Computed values

| Crystal | Space group | System | Theory | Remark | Result |
|---|---|---|---|---|---|
| hexagonal La2O3 | P-3m1 | Si on La's site next to interstitial H, charge +1, spin 1/2, about C1 symmetry, nucleus: H with 1 O at 0.97 Å and 2 La at 2.79 to 2.82 Å, part of the defect, 2.79 Å from the atom with the most spin | HSE06 | this charge is never the stable one; probably depends on the cell's size | principal ¹H hyperfine value (smallest in size) -0.46 MHz; principal ¹H hyperfine value (middle in size) -0.81 MHz; principal ¹H hyperfine value (largest in size) 1.87 MHz |
| amorphous In-Ga-O with In:Ga = 2:1 | - | O atom (bonded to 3 In; 3.72 Å from the defect) at an O vacancy holding one H (charge +1; as H on metal; the missing O was bonded to 3 In and 1 Ga; nearest metals In at 2.2 Å, In at 2.2 Å, In at 2.2 Å, Ga at 2.3 Å and Ga at 4.0 Å) | r2SCAN | such values missed their lab check; a learned potential made the glass | quadrupole coupling C_Q of ¹⁷O -5.43 MHz; field-gradient asymmetry η 0.84 |
| (101) surface of α-cristobalite SiO2 with 4.9 Q³ silanols/nm² | - | band of the Si-O stretch of OH bonded to Si (mixed with the bend of OH bonded to Si; motion of the slab's own bonds; 6 modes per cell) at the reacting site before the step O-H* + Mo(NtBu)2(NMe2)2 → O-Mo(NtBu)2(NMe2)* + HNMe2, A_cell = 1.6 nm² | r2SCAN+rVV10 | not checked against measurements | infrared intensity (per cell, field normal to the surface) 480 km/mol |
| SiI2/HfSi(210) (Si termination, lattice parameters b < c < a) | - | - | r2SCAN+rVV10//rev-vdW-DF2 | the same calculation in rev-vdW-DF2 missed its lab check | adsorption energy (negative if bound) -3.43 eV; formation energy (against HI(g), SiH4(g) and H2(g)) -3.25 eV |
| interstitial C near the interface of nitrided SiO2 on the polar faces of 4H-SiC | - | 5.4 Å into the 4H-SiC from interface 2, the C face, (000-1), of 4H-SiC against nitrided SiO2, bonded to 1 C + 2 Si at charge +2, bonded to 4 Si at charge -2 | HSE06 | one site in one model; this method missed its lab check | transition level above valence band of 4H-SiC (+2/+1) 0.74 eV; transition level below conduction band of 4H-SiC (+2/+1) 2.39 eV; transition level above valence band of amorphous SiO2 (+2/+1) 3.08 eV; transition level below conduction band of amorphous SiO2 (+2/+1) 4.39 eV; transition level above valence band of 4H-SiC (+1/0) 1.49 eV; transition level below conduction band of 4H-SiC (+1/0) 1.64 eV |
| amorphous multicomponent oxide with In, Ga and Zn cations in a mole ratio of 1:3:6 | - | Ga atom (bonded to 4 O; 2.58 Å from the defect) at an O vacancy (charge +2; the missing O was bonded to 1 Ga and 3 Zn; nearest metals Zn at 1.7 Å, Ga at 2.3 Å, Ga at 2.6 Å, Zn at 2.8 Å and Zn at 2.8 Å) | HSE06 on r2SCAN geometries | such values missed their lab check; a learned potential made the glass; includes a lasting rearrangement of the glass | quadrupole coupling C_Q of ⁷¹Ga 11.8 MHz |
| wurtzite GaN | P63mc | Cd on Ga's site next to Cd on Ga's site, charge -1, spin 1/2, about Cs symmetry, nucleus: Cd with 4 N at 2.15 to 2.19 Å, part of the defect, 2.19 Å from the atom with the most spin, the lower in isotropic coupling's size of 2 such | r2SCAN on HSE06 geometries | - | net spin on the atom (in its Voronoi cell) 0.032 electrons |
| Pd monomer at an A step (square microfacet) on Rh(111) | - | - | transition-state theory on r2SCAN+rVV10 with PBEsol's prefactor | this method missed its lab check on barriers; the slab's magnetism may be an artefact; the prefactor is assumed, and may be tenfold off | rate per path of descending the step by exchange (25 °C) 4.7 s⁻¹; rate per path of descending the step by exchange (100 °C) 990 s⁻¹; rate per path of descending the step by exchange (250 °C) 440000 s⁻¹; rate per path of descending the step by exchange (400 °C) 1.3e+07 s⁻¹ |